First-principles data

Hf4ZrCN4 (Imm2), -0.8% biaxial strain in the (001) plane / PBEsol / volume: 11 A^3/atom
zincblende mercury sulfide / MACE-MPA-0 (machine-learned potential) / polycrystalline shear modulus in the Voigt-Reuss-Hill approximation: 15.16 GPa / Hill Young's modulus E_H: 41.17 GPa / single-crystal elastic constant C11: 58.38 GPa / single-crystal elastic constant C12: 43.43 GPa / single-crystal elastic constant C44: 24.25 GPa / Poisson's ratio from the Hill-averaged bulk and shear moduli: 0.358 [measured: C11 81.3 GPa (β, 300 K), C12 62.2 GPa (β, 300 K), C44 26.4 GPa (cubic)]
Zn₃Mn (#123) / WC / density of states N(E) averaged over approximately E_F ± 0.4 eV: 0.436 states/eV per atom / maximum site-projected spin moment: 2.862 μB [measured: Zn3Mn (α): ordered moment 2.5 μB (for Mn, neutron diffraction)]
Mo3S4Te2, sheet, +1.6% uniaxial strain along a shortest lattice vector, other dimensions held / Stillinger-Weber (force field) / energy relative to the unstrained structure: 2.016 meV/atom / uniaxial stress (tension positive): 1.290 N/m
VPdNaF₆ (#159) / r2SCAN / magnetization M: 0.0 μB per atom
AlNaSi₂O₆ (#15), same cell size and shape as NaScSi₂O₆ / HSEsol / calculated lowest direct band-gap energy E_dir: 6.149 eV
magnesium tin nitride (#156) / PET-OMat-S+D3(BJ) (machine-learned potential) / bulk modulus K: 120 GPa
cuprous oxide (#224), +6.75% [001]/[110] shear strain / PBEsol / nearest-neighbor distance averaged over all atoms: 1.830 Å / smallest first-neighbour distance of copper: 1.828 Å / maximum distance from Cu to its first-shell neighbors: 1.835 Å